ordered K0.5Na0.5Pt2Se1.5S1.5 (Cm) by PET-OMAD-S+D3(BJ) (machine-learned potential) => volume per atom 20.9 Å³ per atom
Pb2SiSe4 (P21/c), ε = +3% along [001], all other strain components zero by MACE-MPA-0 (machine-learned potential) => strain-induced change in total energy 2.081 meV/atom, stress along the uniaxial loading direction (positive for tension) 0.676 GPa
Cd5S4Te (R3m), -0.75% uniaxial strain along [0001] by Stillinger-Weber (force field) => volume per atom 26.4 Å³ per atom
hexagonal K3Bi (P63/mmc) by GGA-PBE => bulk modulus B_0 10 GPa